DFT results

crystal, space group, system, theory, remark, metastable transition level (5+/4+) above Ev [eV], metastable transition level (5+/4+) below Ec [eV], metastable transition level (4+/3+) above Ev [eV], metastable transition level (4+/3+) below Ec [eV], metastable triple donor level (3+/2+) above Ev [eV], metastable triple donor level (3+/2+) below Ec [eV]
monoclinic HfO2, P21/c, S on O's site next to S on O's site, DFT-HSE06, a level of S_O–S_O may be missing, 0.72, 4.97, 2.22, 3.47, 0.81, 4.87